Calculated properties

formula & symmetry & system & theory & remark & result \\
\hline
RuWV$_4$ & No. 65 & - & PBEsol & - & E$_f$ -0.23 eV/atom \\
(010) PtSn4-type Sn$_4$Ir surface & - & 23.0 Å film & optB86b-vdW & doubtful & electronic density of states near the Fermi level (within about 0.2 eV) 0.352 states/eV per atom \\
MoV$_2$Si$_2$ & No. 127 & - & r2SCAN & - & E$_f$ -0.46 eV/atom \\
Co & - & (0001)-oriented film, about 15 Å thick & r2SCAN & - & net magnetization 1.83 μ_B/atom \\